Crystal  Space group  System  Theory  Remark  Substitution energy E$_{sub}$ [eV]
C$_4$GeSi$_3$Sn$_2$  P3m1  P atom occupying a C lattice site (next to 3 Si and 1 Sn), 1/16 substitution  MACE-MPA-0 (machine-learned potential)  -  -0.7
HfLi$_2$O$_6$W  R3  Pd atom occupying a Li lattice site (3-fold site), 1/8 substitution  PBE  -  5.5
MoSeTe  P-6m2  Cr atom occupying a Mo lattice site (next to 6 Se), 1/8 substitution  SevenNet-l3i5 (machine-learned potential)  doubtful: it includes the strain energy of another functional's geometry  0.8
moncheite (platinum ditelluride)  -  Se atom occupying a Te lattice site, 1/18 substitution  MACE-MPA-0 (machine-learned potential)  doubtful: it includes the strain energy of another functional's geometry  0.2
ordered Si$_{0.5}$Sn$_{0.5}$  P1  B atom occupying a Si lattice site (site 4 of 4), 1/16 substitution  LDA  -  0.9
tetragonal LaC2  I4/mmm  B substituting for C, 1 in 16  PBEsol  -  0.8
AgAs$_2$CuTe$_2$  Pmn2$_1$  P atom occupying a Te lattice site (next to 3 Ag and 1 As), 1/8 substitution  PET-OMat-S (machine-learned potential)  -  0.5
ordered W$_{0.5}$Mo$_{0.5}$Te$_2$  P-6m2  I atom occupying a Te lattice site (next to 3 Mo), 1/16 substitution  rev-vdW-DF2  -  0.6
magnesium dichloride  P4$_2$/mnm  S atom occupying a Cl lattice site, -1% (001) epitaxial strain, dopant fraction 1/16  r²SCAN  doubtful: it includes the strain energy of another functional's geometry  2.7
ordered In$_{0.5}$Ga$_{0.5}$Te  R-3m  Pb atom occupying an In lattice site, 1/13 substitution  PBE  doubtful: it includes the strain energy of another functional's geometry  0.0
ordered In<sub>0.5</sub>Ga<sub>0.25</sub>Al<sub>0.25</sub>N  I-4  As<sub>In</sub> defect (site 2 of 2), 1 of 8 replaced  PBEsol  -  2.4
AsIn$_6$P$_5$  C222  Mg atom occupying an In lattice site (next to 1 As and 3 P), 1/12 substitution  PBE  -  0.1
Ge$_2$SeSnTe$_2$  P3m1  As atom occupying a Se lattice site, 1/4 substitution  LDA  doubtful: it includes the strain energy of another functional's geometry  0.7
gallium(III) nitride  -  Ta atom occupying a Ga lattice site, +0.75% (0001) epitaxial strain, dopant fraction 1/18  PBE  -  2.2
MoSe$_4$Ta  P-6m2  Bi atom occupying a Mo lattice site, 1/4 substitution  rev-vdW-DF2  -  4.2
Se$_2$Te$_2$VW  P-6m2  I atom occupying a Te lattice site, 1/8 substitution  PBE  doubtful: it includes the strain energy of another functional's geometry  0.0